compound & space group & case & theory & result \\
\hline
Ni$_2$FeS$_3$ & P$\bar{6}$2m, no. 189 & - & r2SCAN meta-GGA & formation energy per atom -0.5 eV per atom \\
Al4B6O15 & R3 & - & a learned potential, at 300 K with vibrations, on a structure that the potential relaxed and DFT didn't & volume at 300 K from a machine-learned potential including vibrational effects 9.78 Å³/atom \\
ordered Sn$_{0.5}$Si$_{0.5}$Se$_2$ & I$\bar{4}$, no. 82 & start: r²SCAN & GW (G₀W₀@r2SCAN) & computed VBM–CBM gap 3.0 eV \\
K5NaNi4O8 & Amm2 & temperature: 300 & Boltzmann equation in PET-OMat, on a structure that the potential relaxed and DFT didn't & relative coherence contribution to the lattice thermal conductivity at 300 K (BTE, machine-learned potential) 16.31 %; τ$_{4ph}$⁻¹/τ$_{tot}$⁻¹ for heat-carrying phonons at T = 300 K (machine-learned potential, Boltzmann equation) 11.5 %; phonon mean free path at 50% cumulative lattice thermal conductivity at 300 K (BTE, machine-learning potential) 7.3 nm; a-axis lattice thermal conductivity at 300 K (BTE, machine-learned potential) 3.48 W/(m K); κ$_{ph}$,b (300 K, MLIP + BTE) 2.14 W/(m K); c-axis phonon thermal conductivity κ$_{ph}$ at T = 300 K (Boltzmann transport equation, MLFF) 1.40 W/(m K) \\
BeGaBO4 & I212121 & - & r2SCAN meta-GGA & G 101 GPa; Young modulus 261 GPa \\
AuAlS$_2$ & I$\bar{4}$2d, no. 122 & - & HSE06 hybrid DFT & computed direct gap E$_g$^dir 1.91 eV; computed band gap with SOC 1.77 eV \\
Zn$_4$Sn$_3$O$_{10}$ & P$\bar{1}$, no. 2 & - & r2SCAN meta-GGA & bulk elastic modulus 124 GPa \\
Sb$_4$Te$_5$ & P$\bar{3}$m1, no. 164 & - & r2SCAN meta-GGA & transport spin polarisation P$_t$ (negative for minority spin) 0.00 %; minimum plasma energy ħω_p over all directions 5.02 eV; maximum directional plasma frequency ω$_p$,max 6.49 eV; resistivity scaling figure of merit ρ$_0$ × λ 13.3 10⁻¹⁶ Ω m²; ρλ figure of merit along the optimum axis 11.8 10⁻¹⁶ Ω m²; resistivity–mean free path product along the least favorable axis 17.8 10⁻¹⁶ Ω m² \\